{"formula": "cyclo[CCH2CH2CHCCHCH2CH] adsorbed on Pt(111)", "xc": "rev-vdW-DF2", "shortest bond from adsorbate C to surface Pt [Å]": 2.03, "longest C-C bond length within the adsorbate [Å]": 1.55}